Q: What does ωB97M-V/SMD//B3LYP-D4 give for the aqueous cleavage of the Si-H bond of Si(OH)-H on an edge of a ten-atom cage cut from silicon and capped with H, as on a (100) face (a cluster model of silicon) by F⁻ with NH4⁺ (associative mechanism, 3 additional explicit waters, preformed etchant complex at 1 mol/L) (remark: this method missed its lab check)?
A: The gas-phase electronic part of the Gibbs energy barrier at 25 °C is -23.4 kJ/mol, the continuum solvation part of the Gibbs energy barrier at 25 °C is 46.8 kJ/mol, the zero-point part of the Gibbs energy barrier at 25 °C is -4.1 kJ/mol, the thermal enthalpy part of the Gibbs energy barrier at 25 °C is 0.7 kJ/mol and the entropic (-TΔS) part of the Gibbs energy barrier at 25 °C is 53.5 kJ/mol.

Task: estimate the ωB97M-V/SMD//B3LYP-D4 result for aqueous Si-Si bond oxidation by H2O2 with added HF in the SiF3-SiH3 cluster used to model silicon (3 extra waters included explicitly, relative to the preassociated etchant at 1 M, multistep oxidation path) (remark: this method missed its lab check).
Answer: gas-phase electronic part of the Gibbs energy barrier at 25 °C 26.3 kJ/mol, continuum solvation part of the Gibbs energy barrier at 25 °C -11.9 kJ/mol, zero-point part of the Gibbs energy barrier at 25 °C -1.4 kJ/mol, thermal enthalpy part of the Gibbs energy barrier at 25 °C 0.1 kJ/mol and entropic (-TΔS) part of the Gibbs energy barrier at 25 °C 52.3 kJ/mol

Task: estimate the ωB97M-V/SMD//B3LYP-D4 result for the aqueous cleavage of the In-O bond of InF2(H2O)-OIn(OH)2(H2O) (a cluster model of In2O3) by water (3 further explicit waters, in pure water, hydrolysis) (remark: this method missed its lab check; the metal has fewer neighbors than in many solids, so may react far more easily than its film; the metal may hold too few waters; ωB97M-V's barriers on metals are below measured ones; forms with a further bridge, which can be much lower, were left out).
Answer: gas-phase electronic part of the Gibbs energy barrier at 25 °C 17.5 kJ/mol, continuum solvation part of the Gibbs energy barrier at 25 °C 24.2 kJ/mol, zero-point part of the Gibbs energy barrier at 25 °C 0.0 kJ/mol, thermal enthalpy part of the Gibbs energy barrier at 25 °C -4.1 kJ/mol and entropic (-TΔS) part of the Gibbs energy barrier at 25 °C 7.7 kJ/mol

Q: What does ωB97M-V/SMD//B3LYP-D4 give for the reaction in water in which H2O2, acting with HCl, oxidizes the Ge–Si bond of GeH3-SiH3 (a molecular model of SiGe) (one-step oxidation mechanism, with 3 additional explicit waters, etchant as a preformed complex at 1 M) (remark: this method missed its lab check; ωB97M-V's barriers for Ge and SiGe are far above those from measured etch rates)?
A: The gas-phase electronic part of the Gibbs energy barrier at 25 °C is 146.3 kJ/mol, the continuum solvation part of the Gibbs energy barrier at 25 °C is -57.4 kJ/mol, the zero-point part of the Gibbs energy barrier at 25 °C is -0.9 kJ/mol, the thermal enthalpy part of the Gibbs energy barrier at 25 °C is -0.4 kJ/mol and the entropic (-TΔS) part of the Gibbs energy barrier at 25 °C is 49.2 kJ/mol.

Task: estimate the ωB97M-V/SMD//B3LYP-D4 result for the aqueous cleavage of the Hf-O bond of Hf(OH)3-OY(OH)2(H2O) (a cluster model of doped or mixed HfO2) by HF (3 additional explicit water molecules, 1 M etchant, pathway in which the metal first binds the incoming group) (remark: this method missed its lab check; a structure keeps a stray imaginary mode; the metal has fewer neighbors than in many solids, so may react far more easily than its film; the metal may hold too few waters; ωB97M-V's barriers on metals are below measured ones; forms with a further bridge, which can be much lower, were left out).
Answer: gas-phase electronic part of the Gibbs energy barrier at 25 °C 43.3 kJ/mol, continuum solvation part of the Gibbs energy barrier at 25 °C 30.6 kJ/mol, zero-point part of the Gibbs energy barrier at 25 °C -14.6 kJ/mol, thermal enthalpy part of the Gibbs energy barrier at 25 °C 0.9 kJ/mol and entropic (-TΔS) part of the Gibbs energy barrier at 25 °C -3.1 kJ/mol

Q: What does ωB97M-V/SMD//B3LYP-D4 give for Si-Si bond breaking by HF in the presence of H3O⁺ in water for silicon modeled as a SiH2F-SiH3 cluster (associative mechanism, 3 additional explicit waters, preformed etchant complex at 1 mol/L) (remark: this method missed its lab check)?
A: The gas-phase electronic part of the Gibbs energy barrier at 25 °C is 208.2 kJ/mol, the continuum solvation part of the Gibbs energy barrier at 25 °C is -159.3 kJ/mol, the zero-point part of the Gibbs energy barrier at 25 °C is 15.4 kJ/mol, the thermal enthalpy part of the Gibbs energy barrier at 25 °C is 0.0 kJ/mol and the entropic (-TΔS) part of the Gibbs energy barrier at 25 °C is 51.2 kJ/mol.

Task: estimate the ωB97M-V/SMD//B3LYP-D4 result for the oxidation of the Si–H bond in the silicon cluster model SiH(SiH3)F–H by peracetic acid in water (3 additional explicit water molecules, 1 M etchant, stepwise oxidation) (remark: this method missed its lab check).
Answer: gas-phase electronic part of the Gibbs energy barrier at 25 °C 74.4 kJ/mol, continuum solvation part of the Gibbs energy barrier at 25 °C -33.3 kJ/mol, zero-point part of the Gibbs energy barrier at 25 °C -1.5 kJ/mol, thermal enthalpy part of the Gibbs energy barrier at 25 °C 0.7 kJ/mol and entropic (-TΔS) part of the Gibbs energy barrier at 25 °C 45.7 kJ/mol

Q: What does ωB97M-V/SMD//B3LYP-D4 give for the aqueous cleavage of the Ge-Ge bond of Ge(GeH3)(OH)F-GeH3 (a cluster model of germanium) by F⁻ (3 further explicit waters, etchant at 1 mol/L, associative path) (remark: this method missed its lab check; ωB97M-V's barriers for Ge and SiGe are far above those from measured etch rates)?
A: The gas-phase electronic part of the Gibbs energy barrier at 25 °C is 1.2 kJ/mol, the continuum solvation part of the Gibbs energy barrier at 25 °C is 55.7 kJ/mol, the zero-point part of the Gibbs energy barrier at 25 °C is 6.0 kJ/mol, the thermal enthalpy part of the Gibbs energy barrier at 25 °C is -1.6 kJ/mol and the entropic (-TΔS) part of the Gibbs energy barrier at 25 °C is 59.7 kJ/mol.

Q: What does ωB97M-V/SMD//B3LYP-D4 give for the SiH2(OH)-SnH3 + H2O2 reaction in water (Si–Sn bond oxidation, cluster model of SiGeSn) (3 additional explicit water molecules, 1 M etchant, stepwise oxidation) (remark: this method missed its lab check)?
A: The gas-phase electronic part of the Gibbs energy barrier at 25 °C is -6.8 kJ/mol, the continuum solvation part of the Gibbs energy barrier at 25 °C is 23.8 kJ/mol and the zero-point part of the Gibbs energy barrier at 25 °C is 4.3 kJ/mol.

Task: estimate the ωB97M-V/SMD//B3LYP-D4 result for the aqueous reaction of H3PO4 with SiF3–N(SiH3)2 (a molecular model of silicon nitride) to cleave the Si–N linkage (with 4 extra explicit water molecules and 1 M etchant, via an associative route) (remark: this method missed its lab check; ωB97M-V's Si-N barriers are far below those from measured etch rates).
Answer: gas-phase electronic part of the Gibbs energy barrier at 25 °C -45.8 kJ/mol, continuum solvation part of the Gibbs energy barrier at 25 °C 20.2 kJ/mol, zero-point part of the Gibbs energy barrier at 25 °C 0.4 kJ/mol, thermal enthalpy part of the Gibbs energy barrier at 25 °C -1.8 kJ/mol and entropic (-TΔS) part of the Gibbs energy barrier at 25 °C 62.3 kJ/mol

Task: estimate the ωB97M-V/SMD//B3LYP-D4 result for Ti–O scission by 2 HF(aq) in the Ti(OH)3-OTi(OH)3 cluster representing TiO2 (with 3 extra waters treated explicitly, 1 mol L⁻¹ preassembled etchant, metal first coordinates the incoming group) (remark: this method missed its lab check; the metal has fewer neighbors than in many solids, so may react far more easily than its film; the metal may hold too few waters; ωB97M-V's barriers on metals are below measured ones; forms with a further bridge, which can be much lower, were left out).
Answer: gas-phase electronic part of the Gibbs energy barrier at 25 °C 50.9 kJ/mol, continuum solvation part of the Gibbs energy barrier at 25 °C -16.6 kJ/mol, zero-point part of the Gibbs energy barrier at 25 °C 7.7 kJ/mol, thermal enthalpy part of the Gibbs energy barrier at 25 °C -4.8 kJ/mol and entropic (-TΔS) part of the Gibbs energy barrier at 25 °C 9.2 kJ/mol

Q: What does ωB97M-V/SMD//B3LYP-D4 give for the aqueous cleavage of the Sn-O bond of Sn(OH)3-OIn(OH)2(H2O) (a cluster model of an oxide of In, Ga, Zn or Sn, such as IGZO or ITO) by HCl (3 further explicit waters, etchant at 1 mol/L, its parts already together, a path on which the metal first binds the new group) (remark: this method missed its lab check; the metal has fewer neighbors than in many solids, so may react far more easily than its film; the metal may hold too few waters; ωB97M-V's barriers on metals are below measured ones; forms with a further bridge, which can be much lower, were left out)?
A: The gas-phase electronic part of the Gibbs energy barrier at 25 °C is -0.1 kJ/mol, the continuum solvation part of the Gibbs energy barrier at 25 °C is 49.7 kJ/mol, the zero-point part of the Gibbs energy barrier at 25 °C is -0.6 kJ/mol, the thermal enthalpy part of the Gibbs energy barrier at 25 °C is -1.3 kJ/mol and the entropic (-TΔS) part of the Gibbs energy barrier at 25 °C is 2.7 kJ/mol.